Calculated properties

At the r2SCAN level, tetragonal Ba2EuO6Ta (space group #87) shows a spin polarization near the Fermi level of 100 %.
At the HSEsol level, the hexagonal FePt2(11-20) surface (space group #194) (8.6 Å thick film) (remark: doubtful) shows a spin polarization near the Fermi level of -27.57 %.
According to PBEsol, a thin (100)-oriented layer of Rh8Ru (~8 Å thick ({110} of the parent cubic lattice), outermost Rh replaced by Ni) has a spin polarization near the Fermi level of -4.52 % and a largest local magnetic moment (spin contribution) of 0.537 μB.
At the PBEsol level, the (110) surface of FeCr2Se4 (space group C2/m) (17.0 Å film) shows a spin polarization near the Fermi level of 23.77 % and a largest local magnetic moment (spin contribution) of 2.779 μB.